Simulation summary

ZrSi2 (Cmcm), F trapped at a vacancy of Si, the lowest of the inequivalent Si sites by RPBE on rescaled r2SCAN geometries (remark: not checked against measurements) => log₁₀(N_vac/N_host) for a trapped F fraction of 0.5 at T = 100 °C -27.3, log₁₀(N_vac/N_host) for a trapped F fraction of 0.5 at T = 400 °C -15.5, log₁₀(N_vac/N_host) for a trapped F fraction of 0.5 at T = 800 °C -10.1
intermediate minimum on the potential energy surface for the gas-phase ligand exchange RuF5 + SiH2I2 → RuF4I + SiH2FI, quartet, with both the old and the new bonds by ωB97X-D3(BJ) => entropy minus the summed entropies of the isolated reactants, all at 1 bar and 298 K -151.1 J/(mol K), sum of Hirshfeld charges on the atoms of the first reactant -0.48 e, net spin population on the first reactant fragment 2.05
amorphous In-Zn-O with In:Zn = 2:1, In atom (bonded to 5 O; 2.53 Å from the defect) at an O vacancy with one H 3.8 Å away (charge -1; as H on metal; the missing O was bonded to 3 In and 1 Zn; the metals nearest to the vacant site are Zn at 1.8 Å, In at 1.8 Å, In at 2.2 Å, Zn at 2.9 Å and In at 3.2 Å) by r²SCAN (remark: such values missed their lab check, which had only other elements; a learned potential made the glass; it may ionize in a larger cell; metals trap two of the electrons, and in HSE06 such forms are almost never as stable as charge +1; the sign means little, as η is near 1) => nuclear quadrupole interaction constant C_Q(¹¹⁵In) 69 MHz, η (EFG) 0.94
elementary step HCOOH* ⟶ CHOH* + O* on a Ru(10-15) surface precovered with 2,4-dimethylpentadienyl (C7H11) at 1.2 nm⁻², 1.69 nm² cell, dmpd: 2,4-dimethylpentadienyl by harmonic transition-state theory on optB88-vdW//rev-vdW-DF2 (remark: the same calculation in rev-vdW-DF2 missed its lab check on clean surfaces' barriers; any barrier to entering the layer is left out) => log10 γ (reaction probability per gas-phase collision with the surface, no blocking by the layer, 300 °C) -0.2
β-Si3N4(0001) with 6.0 NH2 and 6.0 NH per nm², band of the symmetric C-H stretch of CH3 bonded to N (2 modes per cell) at the reacting site after the step N-Hf(NH2)(NMe2)2* + NH3 → N-Hf(NH2)2(NMe2)* + HNMe2 (earlier: Hf(NMe2)4 binds at N-H and loses NMe2 as HNMe2, then NH3 replaces the grafted group's NMe2 with NH2, releasing HNMe2), 1.5 nm² cell by rev-vdW-DF2 (remark: not checked against measurements; the product may have lower forms) => IR intensity per cell with the field normal to the surface 15 km/mol
amorphous 10:1:1 indium-gallium-zinc oxide, O atom (neighbours In at 2.08 Å (which has 5 O), In at 2.18 Å (5 O), In at 2.25 Å (4 O), In at 2.37 Å (5 O); 2.96 Å from the defect) at an O vacancy holding one H (charge +1; as H on metal; the missing O was bonded to 2 In and 1 Ga; nearest metals In at 1.8 Å, In at 2.2 Å, Ga at 2.8 Å, In at 3.2 Å and In at 3.6 Å) by LAK ΔSCF on r2SCAN geometries (remark: not checked against measurements; a learned potential made the glass; without the cell's charged background, about 0.2 eV higher per unit of positive charge) => O 1s BE shift vs. mean O BE of the defect-free film 0.20 eV
CHCHCCHC on a tetragonal MoSi2(110) surface terminated by both Mo and Si atoms by rev-vdW-DF2 (remark: this method missed its lab check) => formation energy referenced to gas-phase CH4 and H2 5.32 eV
the gas-phase reaction ZrF(OMe)3 → ZrF(OMe)2 + OMe by a collision-limit estimate on CCSD(T)//PBE0-D3(BJ) (remark: not checked against measurements) => upper-limit estimate of log10(k_∞ / s⁻¹) at T = 200 °C -33.6, upper-limit estimate of log10(k_∞ / s⁻¹) at T = 300 °C -24.2, upper-limit estimate of log10(k_∞ / s⁻¹) at T = 400 °C -17.7
clean In0.5Ga0.5As(110) slab, etch step (*As)2(*AsBr)InBr → the surface without it + InBr(g) (InBr leaving; once the site has reacted with 1 Br2), cell area 1.46 nm² by RPBE//r2SCAN+rVV10 (remark: not checked against measurements; it's only for a move to another site; the alloy is an ordered stand-in) => reaction energy to the adsorbed products, before desorption 0.84 eV
CH3C(CH3)NCCH3/NiAl(100) (Al-terminated) by rev-vdW-DF2 => smallest bond length between C of the adsorbate and Al of the surface 2.03 Å, smallest bond length between N of the adsorbate and Al of the surface 1.94 Å, carbon–carbon bond length in the adsorbate 1.52 Å, longest C-N bond length in the adsorbate 1.47 Å
a-Ta3N5, reaction Ta-N + H2S → Ta-SH + H-N of one molecule with one Ta-N bond, at one representative 2.09 Å Ta–N bond, attacked Ta coordinated by 5 N, leaving N by 4 Ta at 97°, 99° and 148° to that bond by transition-state theory on r2SCAN+rVV10 (remark: not checked against measurements; a learned potential made the glass; other bonds change too; the attacked bond doesn't fully break; no tunnelling or back reaction) => decadic logarithm of the kinetic prefactor in s⁻¹ with the zero-point vibrational term at 25 °C 13.3, decadic logarithm of the kinetic prefactor in s⁻¹ with the zero-point vibrational term at 400 °C 13.2, decadic logarithm of the kinetic prefactor in s⁻¹ with the zero-point vibrational term at 900 °C 13.2
reaction Cu(Me-amd)* → Cu* + Me-amd* on Al-terminated θ-CuAl2(001) precovered with 6.8 CH3 per nm², 1.46 nm² cell, Me-amd: N,N'-dimethylacetamidinate by harmonic transition-state theory on optB88-vdW//rev-vdW-DF2 (remark: the same calculation in rev-vdW-DF2 missed its lab check on clean surfaces' barriers; the saddle has no imaginary mode on a rigid slab; the surface itself rearranges; the layer rearranges into a higher form than its reference, and a lower one may exist; may be too fast, as any rise to the separated fragments isn't counted) => log10 γ (reaction probability per gas-phase collision with the surface, no blocking by the layer, 300 °C) 0.0
amorphous InGaZnO4, H atom (neighbours Zn at 1.89 Å (which has 3 O), In at 2.12 Å (4 O), In at 2.16 Å (4 O), In at 2.17 Å (5 O); nearest O at 2.60 and 2.63 Å) at an O vacancy holding one H (charge 0; as H on metal; the missing O was bonded to 3 In and 1 Zn; nearest metals Zn at 1.8 Å, In at 1.9 Å, In at 2.3 Å, In at 2.3 Å and Ga at 3.5 Å) by LAK on r2SCAN geometries (remark: not checked against measurements; a learned potential made the glass; it may ionize in a larger cell; this form is never the stable one in HSE06) => isotropic ¹H HFCC 108 MHz, smallest-magnitude principal value of the ¹H hyperfine tensor 100 MHz, intermediate-magnitude principal value of the ¹H hyperfine tensor 104 MHz, ¹H hyperfine interaction along the principal axis of strongest coupling 121 MHz
Mo2N (I41/amd, #141), Fe hopping between interstitial positions by PBEsol on r2SCAN geometries => magnetic moment of Fe at the transition state 0 Bohr magnetons
amorphous In-Ga-O with In:Ga = 1:5, O atom (bonded to 3 Ga; 3.05 Å from the defect) at interstitial H (charge -1; as a hydroxyl; nearest metals Ga at 2.3 Å, Ga at 2.5 Å, Ga at 2.6 Å, Ga at 2.7 Å and Ga at 2.7 Å) by LAK on r2SCAN geometries (remark: such values missed their lab check; a learned potential made the glass; metals trap two of the electrons, and in HSE06 such forms are almost never as stable as charge +1; includes a lasting rearrangement of the glass) => ¹⁷O quadrupole coupling C_Q (eQV_zz/h) 5.89 MHz
Hf0.5Zr0.5O2:Sc (Pca2₁, 12.5% cation-site substitution, 3.12% of O sites vacant for charge balance), uniform cation-plane-crossing switching path through Pbcm (oxygen crosses), (001) film, ε_biax = 0%, one quasirandom Hf14Zr14Sc4O62 cell by r2SCAN+rVV10 (remark: not checked against measurements) => polarisation switching barrier 181.6 meV per formula unit, ΔE between final and initial polarization states, E_final − E_initial, with dopants kept on their original sites 14.6 meV per formula unit, ferroelectric polarization P_s along c, half of the total reversal 2P_s 72.7 μC/cm2
NbC (Fm-3m), Cd on C's site by RPBE on r2SCAN geometries (remark: not checked against measurements; the ideal crystal is unstable in this method) => defect formation energy of dissolved Cd, carbon chemical potential from diamond, Cd from its bulk 6.04 eV
aqueous conversion of [Sc(SO4)(OH)(H2O)5] (pentagonal bipyramidal, singlet, ligand bound by 1 sulfuryl O) to [Sc(SO4)(OH)(H2O)4] (octahedral, singlet, ligand bound by 1 sulfuryl O), balanced by liquid water; ligand, in any protonation state: sulfate by r2SCAN-D4/SMD//B3LYP-D4 with no outer waters (remark: not checked against measurements) => change in standard Gibbs free energy at 25 °C -16.1 kJ/mol
an N vacancy near the interface of amorphous Al2O3 on amorphous Si3N4, 1.8 Å into the amorphous Si3N4 from interface 2, at a site bonded to 3 Si, Fermi level at the VBM of amorphous Si3N4, against N2 molecules by HISS (remark: one site in one model; not checked against measurements) => E_f (q = +3) -1.89 eV, E_f (q = +2) -0.05 eV, E_f (q = +1) 0.94 eV, E_f (q = 0) 4.26 eV, E_f (q = -1) 7.73 eV
β-ZrF4(100) with one added ZrF4 unit, ligand transfer F* + AlCl(CH3)2 → Cl* + AlF(CH3)2, which hands Cl to the added Zr atom (originally bonded to 6 F; already with 1 Cl in place of as many F), 1.54 nm² cell by HSE06-D3(BJ)//r2SCAN+rVV10 (remark: r2SCAN+rVV10 missed its lab check on barriers; a lower path may exist; a more strongly bound state lies off this path) => E_a,overall (largest rise from any state to a later one, incl. desorption) 1.82 eV
ethanol adsorbed on clean Ni(100), molecular adsorption, coverage 1.04 nm⁻² by rev-vdW-DF2 (remark: the same calculation in r2SCAN+rVV10 missed its lab check) => adsorption energy E_ads (negative = exothermic) -0.74 eV
amorphous 1:4:1 indium-gallium-zinc oxide, O atom (bonded to 2 Ga and 1 Zn; 3.00 Å from the defect) at an O vacancy holding one H (charge +1; as H on metal; the missing O was bonded to 1 In, 2 Ga and 1 Zn; nearest metals Ga at 1.8 Å, Zn at 2.1 Å, Ga at 2.3 Å, In at 2.4 Å and Ga at 3.5 Å) by LAK on r2SCAN geometries (remark: such values missed their lab check; a learned potential made the glass) => ¹⁷O quadrupole coupling C_Q (eQV_zz/h) 3.27 MHz
unsupported ultrathin film of rutile-phase TiO2 (P42/mnm) consisting of 6 cation planes parallel to (110), 2x1 cell, bare film, Zn-doped at 1 Ti sites with 1 O vacancy, cell area 38 Å², dopants in the 2nd cation layer by r2SCAN+rVV10 (remark: not checked against measurements; the k-mesh can miss a band edge) => IP (surface near the dopants) 8.04 eV, ionisation energy of the far face 7.57 eV, E_EA at the dopant-side face 5.74 eV, EA (far face) 5.26 eV, theoretical bandgap (counting any surface states) 2.30 eV
aqueous cleavage of the Si-Ge bond of SiH2-Ge on an edge of a ten-atom cage cut from silicon and capped with H, as on a (100) face, with Si elsewhere (a cluster model of SiGe) by HF2⁻, associative attack at 1 molar etchant, with 3 more water molecules included explicitly by ωB97M-V/SMD//B3LYP-D4 (remark: this method missed its lab check; rough, as its top isn't a saddle; ωB97M-V's barriers for Ge and SiGe are far above those from measured etch rates) => ΔG‡ at 25 °C (maximum rise in G from the reactants or any prior minimum) 70.1 kJ/mol, decadic logarithm of the Eyring–Polanyi rate per bond in s⁻¹ at 25 °C with etchant at 1 mol dm⁻³ 0.5, base-10 logarithm of the second-order rate constant per bond in L/(mol·s) from the Eyring equation at 25 °C and infinite dilution 0.5